Crystal, Space group, Case, Method, Remark, Result
Y₂VAsO₈, I4̄m2, -, LDA, -, average electron effective mass 1.98 m_0
ScHf₂ZrN₄, P2/m, "neutral scandium vacancy (V_Sc), 32-atom cell", SG4, -, density of states N(E) averaged over approximately E_F ± 0.4 eV 0.249 states/eV per atom
rhombohedral BiAlO3, R3c, "Pt substituting for Bi, 1 in 8", vdW-DF-cx, -, cell spin magnetic moment 1 μB; max. atomic spin moment m_s 0.572 μB
MoAl, -, "(100) film, about 8 Å thick, with Pt for the outermost Al", PBEsol, -, avg. NN distance r_NN 2.478 Å; vertical distance between the top and bottom atoms 6.202 Å; nearest-neighbour distance from a substitution site to the rest of the slab 2.437 Å
SrAl₂S₄, I422, -, HSE06, -, C33 126.3 GPa; C44 23.83 GPa; Voigt-Reuss-Hill Poisson ratio ν_VRH 0.240; longitudinal acoustic velocity (polycrystalline average) 5.039 km s⁻¹; transverse sound velocity v_t of the polycrystalline aggregate 2.945 km s⁻¹; elastic-constant Debye temperature T_D 338.8 K
PdNi2P, Cmcm, "(001) surface, 13.0 Å film", r2SCAN, -, density of states N(E) averaged over approximately E_F ± 0.2 eV 0.530 states/eV per atom
Gd2Te3, Pnma, "(100) surface, 11.9 Å film", HSE06, -, ionization potential (IP) 6.23 eV
In8Te2Se3S3, -, sheet, r2SCAN, -, a-axis lattice constant 4.060 Å; lattice parameter b 14.01 Å; vertical distance between the top and bottom atoms 5.695 Å
MgPt₂Ga, P6₃/mmc, "(101̄0) slab, 11.0 Å film", PBEsol, -, electron work function 4.54 eV
Co₂Ni₂GeSi₃, Pm, "neutral silicon vacancy (V_Si) (next to 4 Co, 2 Ge and 2 Ni), 32-atom cell", r2SCAN, -, average outward displacement of the defect's nearest neighbors 0.031 Å; max. displacement of host atoms 0.131 Å
Pb3Hg3SeTe2S3, Cm, -, PBEsol, -, volume per atom 29.5 Å³/atom
Zr₈Ge₂C₃N₃, P3̄m1, -, MS-B86bl, -, density of states N(E) averaged over approximately E_F ± 0.4 eV 0.294 states/eV per atom
TeSe, P212121, "(001) surface, 11.0 Å film", PBEsol, -, avg. NN distance r_NN 2.547 Å; distance between the top and bottom atomic planes of the slab 11.04 Å; shortest interatomic distance 2.482 Å
SrMg₂Rh, Cmcm, "(001) slab, 4.0 Å film", HSE06, doubtful: it includes the strain energy of another functional's geometry, surface energy per unit area 0.73 J/m^2
NaAgV2O4F4, P2/c, "Hf substituting for V, 1 in 8", r2SCAN, -, cell spin magnetic moment 1 μB; max. atomic spin moment m_s 0.274 μB
In₂Al₄AsSb₅, P1, "substitutional zinc impurity at the indium site (Zn_In) (next to 1 As and 3 Sb), 1 in 4", HSE06, doubtful: it includes the strain energy of another functional's geometry, substitution energy E_sub 0.62 eV